Computed values

With r²SCAN ΔSCF on r²SCAN+rVV10 geometries, we obtain for a C atom (bonded to 3 H and C) of intact adsorbed MeCHO on amorphous HfO2 with 6.7 OH per nm² (coverage 0.84 per nm²) (remark: not checked against measurements; one small patch, and a learned potential made the glass; a bond of the surface opens) a core-level C 1s binding-energy shift (relative to C bonded to 3 H and C in gaseous MeCHO) of -1.90 eV, an initial-state part of the C 1s shift (relative to C bonded to 3 H and C in gaseous MeCHO) of -0.67 eV and a final-state (screening) part of the C 1s shift (relative to C bonded to 3 H and C in gaseous MeCHO) of -1.23 eV.
Calculations on the aqueous cleavage of the Si-H bond of Si(SiH3)(NH2)(OH)-H (a cluster model of silicon with nitrogen) by F⁻ (3 further explicit waters, etchant at 1 mol/L, associative path) with DLPNO-CCSD(T)/CBS//B3LYP-D4 plus ωB97M-V/SMD solvation (remark: this method missed its lab check) yield an overall free-energy barrier ΔG‡ (25 °C, largest climb from the reactants or any earlier minimum) of 79.8 kJ mol⁻¹ and a lg(k/s⁻¹) per bond from Eyring theory at 25 °C and c(etchant) = 1 mol/L of -1.2.